Calculated properties

PET-OMat-S (machine-learned potential) predicts that MgCd4Te5 [I-4m2] (-2% biaxial strain in the (001) plane) has a cell volume per atom of 35 Å³ per atom.
r2SCAN predicts that cubic Nb6InBi [Pm-3] has a cell volume per atom of 19 Å³ per atom.